Cd2Hg4STe5 in No. 156, +1% [1-100] uniaxial strain / Stillinger-Weber (force field) (remark: without LO-TO splitting) / highest optical phonon frequency at Γ: 308 cm^-1
GaAlTe3 in No. 155 / PBEsol / bulk modulus B_0: 56 GPa